Simulation summary

monoclinic RbZnPO₄ (P2₁) | DFT (r2SCAN) | m*h,b 1.6 m_0 | effective hole mass along a direction tilted 2° from the normal to the b–c plane 49 m_0
monoclinic Tl₂MnPdBr₆ (C2/m) | r2SCAN+U+rVV10 | mean Mn spin moment together with the spin it induces in its surroundings 5 μ_B
cubic Mg₆Pd₁₆Si₇ (Fm3̄m) | DFT (r2SCAN) | nearest-neighbour Pd–Si distance 2.43 Å | nearest-neighbour Mg–Pd distance 2.78 Å
tetragonal Ni₄Si (I4/m) | DFT (r2SCAN) | modulus of elasticity in shear 70.7 GPa | Young modulus 193 GPa | Poisson ratio 0.36 | crystal density 8.37 g/cm^3 | bulk modulus 238 GPa | universal anisotropy index A^U 2.6